{"formula": "amorphous 4:2:3 indium-gallium-zinc oxide", "case": "Ga atom (bonded to 5 O; to 4 O without the defect; 2.39 Å from the defect) at an O vacancy (charge +2; the missing O was bonded to 2 In and 1 Ga; nearest metals In at 2.3 Å, In at 2.3 Å, Ga at 2.4 Å, Zn at 2.6 Å and Zn at 3.4 Å)", "xc": "r²SCAN", "remark": "such values missed their lab check; a learned potential made the glass", "quadrupole coupling C_Q of ⁷¹Ga [MHz]": 30.9, "field-gradient asymmetry η": 0.88}
{"formula": "amorphous In-Zn oxide (In:Zn = 1:2)", "case": "O atom (bonded to 3 In and 2 Zn at 2.06 to 2.54 Å), defect-free, quenched sample 2", "xc": "r²SCAN", "remark": "such values missed their lab check; a learned potential made the glass", "quadrupole coupling C_Q of ¹⁷O [MHz]": -1.40, "field-gradient asymmetry η": 0.74}
{"formula": "isolated N⁰–Mg⁰ atom pair", "case": "head-on impact, CM-frame energies, lowest electronic state obtained", "xc": "scalar-relativistic MP2", "remark": "not checked against measurements; less sure, as one determinant describes the pair poorly", "distance of closest approach (at 10 eV) [Å]": 1.229}
{"formula": "β-Si3N4(0001) with 6.0 NH2 and 6.0 NH per nm²", "case": "band of the antisymmetric N-H stretch of weakly hydrogen-bonded NH2 bonded to Si (2 modes per cell) at the reacting site before the step N-H* + SiMe3Cl → N-SiMe2Cl* + CH4, 1.5 nm² cell", "xc": "r2SCAN+rVV10", "remark": "not checked against measurements", "infrared intensity (per cell, field normal to the surface) [km/mol]": 7.3}
{"formula": "one Ta atom on free-standing monolayer 1T-HfSe2 with one Se vacancy in the upper face", "case": "where it lands from above, in a periodic sheet of 47 atoms", "xc": "r2SCAN+rVV10", "highest filled level relative to the vacuum (on the atom's side) [eV]": -5.14, "lowest empty level relative to the vacuum (on the atom's side) [eV]": -4.68}
{"formula": "S-substituted wurtzite ZnO(101̄0) (1.5 O per nm² replaced, starting from the bare surface)", "case": "1.34 nm² slab cell", "xc": "r2SCAN+rVV10", "remark": "from a provisional projection", "mean ICOHP of the intact back bonds to O before the modification (surface Zn bonded to 1 S of the added atoms) [eV]": -2.03, "mean ICOHP of the intact back bonds to O after the modification (surface Zn bonded to 1 S of the added atoms) [eV]": -2.01}
{"formula": "(101) surface of α-cristobalite SiO₂ with a single-silanol density of 4.9 nm⁻²", "case": "Cl atom (in ClH2OSi; bonded to Si) of the adsorbed product of the step O-SiHCl2* + H2O → O-SiHCl(OH)* + HCl (earlier: SiHCl3 binds at O-H and loses Cl as HCl), coverage 0.61 × 10¹⁴ cm⁻²", "xc": "PBEsol ΔSCF on r2SCAN+rVV10 geometries", "remark": "not checked against measurements; the product may have lower forms", "core-level Cl 2p3/2 binding-energy shift (relative to Cl bonded to Si in gaseous SiHCl3) [eV]": -0.84}
{"formula": "amorphous 1:3:2 indium-gallium-zinc oxide", "case": "H atom (neighbours Zn at 1.68 Å (which has 3 O), Ga at 1.73 Å (3 O); nearest O at 2.58 and 2.83 Å) at an O vacancy holding one H (charge 0; as H on metal; the missing O was bonded to 2 Ga and 1 Zn; nearest metals Ga at 1.6 Å, Ga at 1.9 Å, Zn at 2.2 Å, Ga at 3.2 Å and Ga at 3.3 Å)", "xc": "HSE06 on r2SCAN geometries", "remark": "a learned potential made the glass; this form is never the stable one in HSE06", "net s spin on the atom (in its PAW sphere) [electrons]": 0.056}
{"formula": "BaTiO₃ perovskite", "case": "(111) film, -2% epitaxial strain, R3m structure, pseudocubic cell with a ≤ b ≤ c", "xc": "LDA", "remark": "not checked against measurements", "lattice constant a [Å]": 3.909, "lattice constant b [Å]": 3.909, "lattice constant c [Å]": 3.909, "volume per formula unit [Å³]": 59.69, "mean bond angle at the anions that join octahedra [degrees]": 176.0, "largest deviation of a cell angle from 90° [degrees]": 1.2}
{"formula": "wz-GaN:Mg,Si with 8.33% Mg and 8.33% Si as percentages of all cation sites", "case": "(0001) layer biaxially strained by 0%, one quasi-random Ga₄₀Mg₄Si₄N₄₈ structure, one polar domain", "xc": "r2SCAN+rVV10", "clamped-ion piezoelectric constant e33 [C/m²]": -0.79, "internal-strain part of the piezoelectric constant e33 [C/m²]": 1.60, "clamped-ion elastic constant C33 [GPa]": 462}
{"formula": "La4Sb3", "sg": "I-43d", "case": "r2SCAN structure", "xc": "r²SCAN", "remark": "without dispersion, so weakly bound layers or chains may lie too far apart", "ballistic conductance per area (across the (001) plane) [×10¹⁵ S/m²]": 0.298, "ballistic conductance per area (across the (110) plane) [×10¹⁵ S/m²]": 0.286, "ballistic conductance per area (across the (111) plane) [×10¹⁵ S/m²]": 0.290}
{"formula": "gaseous TiF2(NMe2)", "case": "name: (dimethylamido)difluorotitanium", "xc": "ωB97M-V without VV10//ωB97X-D3(BJ)", "dipole moment [D]": 2.84}